DFT results

formula, case, method, remark, result
amorphous SiO2 with 4.1 OH/nm², "reaction C4H10O3P* + H2O → BuPO3H2 + OH* at a full inhibitor layer of butylphosphonic acid (bound by BuPO3H2 + OH* → PC4H10O3* + H2O; 3.4 per nm²), 1.45 nm² cell", HSE06-D3(BJ)//r2SCAN+rVV10, r2SCAN+rVV10 missed its lab check on layers' densities and losses; one patch of a glass that a learned potential made; the slab has a lower form, reaction energy (from the separated reactants to the adsorbed products) -0.44 eV; reaction energy (from the separated reactants to the separated products) 0.74 eV; desorption energy of the gaseous product 1.17 eV
the reaction CH3CH2C(C)O* → CH3CHC(C)O* + H* on Ru(10-15), -, RPBE//rev-vdW-DF2, not checked against measurements, reaction energy (each species adsorbed separately) -0.40 eV
the reaction SiH3SiH2SiH2* → SiH3SiH2* + SiH2* on Ru/Si-terminated CsCl-type RuSi(110), -, r2SCAN+rVV10//rev-vdW-DF2, not checked against measurements; an adsorbate has partly split; a bond is so stretched that an adsorbate may be little more than its pieces, reaction energy (each species adsorbed separately) 0.18 eV
bare TiN(100), "reaction Mo(MeCp)(CO)2(NO) → O* + C8H7MoNO2* (Mo(MeCp)(CO)2(NO) = dicarbonyl(methylcyclopentadienyl)(nitrosyl)molybdenum) at a full inhibitor layer of acetylacetone (enol) (bound by Hacac → C5H7O2* + ½ H2; 3.4 per nm²), less one molecule per cell,, 1.78 nm² cell", rev-vdW-DF2//r2SCAN+rVV10, not checked against measurements, reaction energy (from the separated reactants to the adsorbed products) -2.06 eV
the reaction TiCpCl3* → Ti(cyclo[CCHCHCHCH])Cl3* + H* on Si-terminated C49-TiSi2(021) (axes a < c < b), -, RPBE//rev-vdW-DF2, this method puts whole depositions too far uphill, reaction energy (each species adsorbed separately) -0.66 eV
W(110) (clean surface), "reaction HfI4 → HfI3* + I* at a full inhibitor layer of pyridine (bound by pyridine → C5H4N* + ½ H2; 4.7 per nm²), 1.48 nm² cell", optB88-vdW//r2SCAN+rVV10, "not checked against measurements; the inhibitors move aside, over an unknown barrier", reaction energy (from the separated reactants to the adsorbed products) 0.16 eV
the reaction SiH(CH3)2* → Si(CH3)2* + H* on Cu(111), -, r2SCAN+rVV10//rev-vdW-DF2, not checked against measurements, reaction energy (each species adsorbed separately) 0.10 eV
reaction MoCpN* → MoN* + (Cp)* on Mo(111), -, rev-vdW-DF2, this method puts whole depositions too far uphill, reaction energy (each species adsorbed separately) 0.43 eV
"H-capped silicon (100)-(2×1) surface, one H on each atom of the dimers", "reaction MoOF4 → MoOF4* (in which the surface's Si-H bond parts), 1.18 nm² cell", optB88-vdW//r2SCAN+rVV10, not checked against measurements; other bonds change too; the path was followed in a higher electronic state, reaction energy (from the separated reactants to the adsorbed products) -0.76 eV
reaction AlCpI2* → AlI2* + (Cp)* on Al/Co-terminated CoAl(110), -, RPBE//rev-vdW-DF2, "this method puts whole depositions too far uphill; a bond is so stretched that an adsorbate may be little more than its pieces; close to its periodic image, so may depend on the cell's size", reaction energy (each species adsorbed separately) 0.13 eV
elementary step Mo(NH2)I3* + H* → Mo(NH2)I2* + HI* on β-Mo2N(001) with mixed Mo/N termination, -, r2SCAN+rVV10//rev-vdW-DF2, "this method puts whole depositions too far uphill; the program warned about an electronic state; close to its periodic image, so may depend on the cell's size", reaction energy (each species adsorbed separately) 2.03 eV
CH3CH(CH3)O(ads) → CH3C(CH3)O(ads) + H(ads) on the Ir(111) surface, -, optB88-vdW//rev-vdW-DF2, not checked against measurements, reaction energy (each species adsorbed separately) -0.19 eV